{"formula": "trigonal Ra2SrPo3", "sg": "P-3m1, no. 164", "case": "(10-10) face, thickness t = 8.7 Å", "xc": "PET-MAD-S 1.6 (machine-learned potential)", "surface energy per unit area [J m⁻²]": 0.56}
{"formula": "tetragonal HfCuSi2 (hafnium copper silicide)", "sg": "P4/nmm, no. 129", "case": "(100) face, thickness t = 9.1 Å", "xc": "LDA", "remark": "doubtful: it includes the strain energy of another functional's geometry", "surface energy per unit area [J m⁻²]": 2.30}